Calculated properties

amorphous SiO2 with 4.1 OH per nm², reaction C2H2N3* + H2O → triazole + OH* at a full inhibitor layer of 1,2,4-triazole (bound by triazole + OH* → C2H2N3* + H2O; 3.4 per nm²), 1.45 nm² cell
functional: optB88-vdW//r2SCAN+rVV10
remark: r2SCAN+rVV10 missed its lab check on layers' densities and losses; one patch of a glass that a learned potential made; the slab has a lower form
surface reaction barrier starting from the adsorbed state: 0.29 eV
transition-state energy relative to the separated reactants: -0.33 eV
ΔE, separated reactants → adsorbed products: -1.03 eV
overall reaction energy, separated reactants to separated products: -0.26 eV
by-product desorption energy: 0.77 eV